Crystal	System	Functional	Remark	Result
bare m-HfO2(-111) surface	C atom (bonded to H and 2 C; one of 3 alike) of intact adsorbed pyridine, surface concentration Γ = 0.76 nm⁻²	r2SCAN on r2SCAN+rVV10 geometries	-	C Bader charge (ground state) 0.01 e; Bader charge on core-ionised C, counting the hole's positive charge -1.24 e; gain in QTAIM electron population of the adsorbate due to the core hole (exaggerates the charge transfer) 0.14; initial-state ΔBE(C 1s) range across like atoms (max − min) 0.33 eV
(2×2)-O/Ru(0001) (0.25 ML, hcp hollow)	C atom (in CH3; bonded to 3 H, and to Ru of the surface) of reacted HfCp2Me2 (split into C11H13Hf (on O) and CH3 (on Ru)), surface concentration Γ = 0.99 nm⁻²	r2SCAN on r2SCAN+rVV10 geometries	other products may be lower	C Bader charge (ground state) -0.21 e; Bader charge on core-ionised C, counting the hole's positive charge -1.14 e; gain in QTAIM electron population of the adsorbate due to the core hole (exaggerates the charge transfer) 0.66
surface of dried amorphous SiO2, with exposed Si atoms under strain and 1.4 free OH per square nanometre	C atom (bonded to 3 H and O; one of 4 alike) of intact adsorbed Hf(OMe)4, surface concentration Γ = 0.69 nm⁻²	r2SCAN on r2SCAN+rVV10 geometries	one small patch, and a learned potential made the glass; the surface is metastable, as it has a lower form; at best metastable, as a reacted form is lower	C Bader charge (ground state) 0.60 e; Bader charge on core-ionised C, counting the hole's positive charge -0.53 e; gain in QTAIM electron population of the adsorbate due to the core hole (exaggerates the charge transfer) 0.10; initial-state ΔBE(C 1s) range across like atoms (max − min) 0.50 eV
F-terminated amorphous Al2O3 (7.2 F nm⁻²)	C atom (bonded to H and 3 F) of intact adsorbed CHF3, surface concentration Γ = 0.90 nm⁻²	r2SCAN on r2SCAN+rVV10 geometries	one small patch, and a learned potential made the glass; the surface is metastable, as it has a lower form; less sure, as electrons probably drifted into a level that the hole pulls down	Bader charge on core-ionised C, counting the hole's positive charge 0.87 e; gain in QTAIM electron population of the adsorbate due to the core hole (exaggerates the charge transfer) 0.13
bare, unpassivated (100) TiN	C atom (in C3H8N; bonded to 3 H and N) of the adsorbed product of the step Hf(NEtMe)4 → Hf(NEtMe)3* + NEtMe*, surface concentration Γ = 0.86 nm⁻²	r2SCAN on r2SCAN+rVV10 geometries	the product may have lower forms; the hole is probably overscreened in this small cell	Bader charge on core-ionised C, counting the hole's positive charge -0.79 e; gain in QTAIM electron population of the adsorbate due to the core hole (exaggerates the charge transfer) 0.58
NH2/NH-terminated β-Si3N4(0001) with 6.0 NH2 nm⁻² and 6.0 NH nm⁻²	C atom (bonded to 2 H, C and Ga; one of 3 alike) of intact adsorbed GaEt3, surface concentration Γ = 0.67 nm⁻²	r2SCAN on r2SCAN+rVV10 geometries	-	C Bader charge (ground state) -0.28 e; Bader charge on core-ionised C, counting the hole's positive charge -1.14 e; gain in QTAIM electron population of the adsorbate due to the core hole (exaggerates the charge transfer) 0.09; initial-state ΔBE(C 1s) range across like atoms (max − min) 0.12 eV
clean Si(100)-p(2×2) surface with asymmetric dimers	C atom (bonded to 3 H and F) of intact adsorbed CH3F, surface concentration Γ = 0.85 nm⁻²	r2SCAN on r2SCAN+rVV10 geometries	less sure, as electrons probably drifted into a level that the hole pulls down	Bader charge on core-ionised C, counting the hole's positive charge -0.64 e; gain in QTAIM electron population of the adsorbate due to the core hole (exaggerates the charge transfer) 0.44
Mo(110) surface with a 1/2 ML (2×1) oxygen overlayer in threefold sites	C atom (in C6H16NSi; bonded to H, N and 2 C; one of 2 alike) of reacted SiH3(NiPr2) (split into C6H16NSi (on O) and H (on Mo)), surface concentration Γ = 0.89 nm⁻²	r2SCAN on r2SCAN+rVV10 geometries	other products may be lower; the hole is probably overscreened in this small cell	Bader charge on core-ionised C, counting the hole's positive charge -0.71 e; gain in QTAIM electron population of the adsorbate due to the core hole (exaggerates the charge transfer) 0.23
bare, unpassivated (110) RuAl	C atom (bonded to 3 H and Ga) of intact adsorbed GaMe3, surface concentration Γ = 1.00 nm⁻²	r2SCAN on r2SCAN+rVV10 geometries	at best metastable, as a reacted form is lower	C Bader charge (ground state) -0.43 e; Bader charge on core-ionised C, counting the hole's positive charge -1.23 e; gain in QTAIM electron population of the adsorbate due to the core hole (exaggerates the charge transfer) 0.54
bare Co(0001)	C atom (in C2H5; bonded to 2 H and C, and to 3 Co of the surface) of reacted AlEt3 (split into C4H10Al (on Co) and C2H5 (on Co)), coverage 1.19 per nm²	r2SCAN on r2SCAN+rVV10 geometries	other products may be lower	C Bader charge (ground state) -0.39 e; Bader charge on core-ionised C, counting the hole's positive charge -1.18 e; gain in QTAIM electron population of the adsorbate due to the core hole (exaggerates the charge transfer) 0.69